Computed values

O vacancy near the interface of a-Al2O3 on ML MoS2, 4.4 Å deep in the a-Al2O3 layer measured from interface 1, bonded to 3 Al; HSE06+D3(BJ) (remark: one site in one model; one charge is only metastable; includes a wider rearrangement of the stack; not converged with the cell's size; a lower structure may be missing; this method missed its lab check; includes rebonding); unrelaxed +1 → +2 transition level above the valence band of monolayer MoS2: 0.24 eV; reorganisation energy released in charge state +2 after vertical charge transition from +1: 2.62 eV; mass-weighted displacement ΔQ between charge states +2 and +1: 7.3 amu^½ Å